Computed values

Calculations on amorphous lanthanum silicon lead oxide (La0.5Si0.28Pb0.22O1.53) with r2SCAN with HSE06's shift (remark: a learned potential made the glass) yield a calculated E_Tauc of 3.74 eV and a refractive index n at λ = 633 nm of 2.012.